First-principles data

crystal  space group  system  method  remark  result
β-Si3N4 (10-10) surface without adsorbates  -  Cl atom (bonded to Si of the surface) of reacted HCl (split into Cl (on Si) and H (on N)), adsorbate coverage of 0.76 per nm²  PBEsol ΔSCF on r²SCAN+rVV10 geometries  its lab check passed, but had no case like this; other products may be lower  binding energy E_b of the chlorine 2p3/2 level with respect to the vacuum level of the surface without adsorbates (calibrated to one measured line) 205.43 eV
otherwise unpassivated GaAs(110) surface  -  reaction PH3(g) + Cl* → PH2* + HCl(g) (exchange with a surface group; the molecule's H atom bonds to the surface group's Cl atom, and the rest of the molecule stays on the surface) at a surface Ga atom, adjacent As-H group, surface supercell of 1.35 nm²  transition-state theory on rev-vdW-DF2//r²SCAN+rVV10  not checked against measurements; a lower path may exist; the barrier may be largely the molecule's release from another site; the products lie above the transition state  common logarithm of the barrier-crossing frequency per free site, in s⁻¹, from the gas at 1 Torr and 400 °C -2.5; common logarithm of the barrier-crossing frequency per free site, in s⁻¹, from the gas at 1 Torr and 550 °C -1.6; common logarithm of the barrier-crossing frequency per free site, in s⁻¹, from the gas at 1 Torr and 700 °C -0.9; log10 of the rate constant in s⁻¹ from the adsorbed state at 400 °C 2.2; log10 of the rate constant in s⁻¹ from the adsorbed state at 550 °C 4.1; log10 of the rate constant in s⁻¹ from the adsorbed state at 700 °C 5.4
amorphous In-Ga-Zn-O (In:Ga:Zn = 2:3:1)  -  O atom (neighbours Ga at 2.01 Å (which has 4 O), Zn at 2.07 Å (4 O), In at 2.18 Å (4 O), In at 2.25 Å (6 O); 1.93 Å from the defect) at an O vacancy with one H 4.2 Å away (charge -1; as H on metal; the missing O was bonded to 2 In and 2 Ga; the metals nearest to the vacant site are In at 1.6 Å, Zn at 1.8 Å, Ga at 1.9 Å, Ga at 3.1 Å and Ga at 3.6 Å)  LAK on r²SCAN geometries  such values missed their lab check; a learned potential made the glass; it may ionize in a larger cell; metals trap two of the electrons, and in HSE06 such forms are almost never as stable as charge +1  ¹⁷O QCC (C_Q) 2.37 MHz; EFG asymmetry parameter η 0.23
purple plague (AuAl2)  Fm-3m  solute Sc atoms, chemical potentials bounded by the elemental phases or spontaneous vacancy formation, competing compounds not considered  RPBE on r²SCAN geometries  the same calculation in r2SCAN missed its lab check  equilibrium activation energy Q for diffusion via Al vacancies in the Au-rich limit, measured from its lowest-energy site 1.63 eV; equilibrium E_a for Al-vacancy-assisted diffusion from the ground-state site, Al-rich 2.26 eV
the gas-phase abstraction Ru(cymene)(chd) + CH3 → Ru(cyclo[C(CH(CH2)(CH3))CHCHC(CH3)CHCH])(chd) + CH4  -  chd: 1,3-cyclohexadiene, cymene: p-cymene  PBE0-D3(BJ)//ωB97X-D3(BJ)  the same calculation in ωB97M-V missed its lab check on transition metals' reaction enthalpies  enthalpy of reaction at 298 K -18.1 kJ/mol
OSG network (SiCOH) of composition Si32C16O48H32 whose bridging units are 25% CH2  -  reaction Si-O + H2S → Si-SH + H-O of one molecule with one Si-O bond, scission of a representative 1.62 Å bond, with 3 O and 1 C around the attacked silicon and 2 Si subtending 133° at the leaving oxygen  r²SCAN+rVV10  not checked against measurements; the glass is a bond-switching model  initial-state energy (molecule next to the bond) referenced to the free gas and the bare glass -0.60 eV
tetragonal P4mm PbTiO3(001) slab between two VN(001) contacts held at the same potential  -  16 cation planes thick, ending in TiO2 below and PbO above, rock-salt VN strained to fit the film, abrupt single-domain model, polarized away from the top interface  r²SCAN+rVV10  not checked against measurements  average out-of-plane polar off-centering of cations relative to anions in the bulk 0.41 Å
reaction SiH2Cl2* → SiH2Cl* + Cl* on Ni-terminated δ-Ni2Si(100) (axes b < a < c) precovered with 5.7 Cl per nm²  -  slab cell with a surface area of 1.05 nm²  rev-vdW-DF2  this method missed its lab check on clean surfaces' barriers; the barrier may be too high, as the path starts above the reactants' lowest state  E_a,rev (from separately adsorbed products) 0.95 eV; transition-state energy relative to the gas-phase reactant -0.54 eV; E_TS(covered) − E_TS(clean), both relative to the gas phase 0.74 eV